First-principles data

formula & symmetry & method & remark & result \\
\hline
Sr$_2$GaBiO$_6$ & C2/m, monoclinic & HLE16 & doubtful & mean electronic relative permittivity 5.352; long-wavelength refractive index (mean over directions) 2.313 \\
LiSr$_2$AgAs$_2$ & P-6m2, hexagonal & GGA-PBEsol & - & volume 24 Å³/atom \\